DFT results

We ran r2SCAN+rVV10 on polar orthorhombic Hf0.25Zr0.75O2 with Ti substituting for 3.12% of the cations (zero stress, one Zr24Hf7TiO64 special quasirandom structure (SQS)) and found that its average Born effective charge of Ti is 5.25 e, its average Born effective charge of Zr is 5.37 e, its average Born effective charge of Hf is 5.28 e and its average Born effective charge of O is -2.67 e.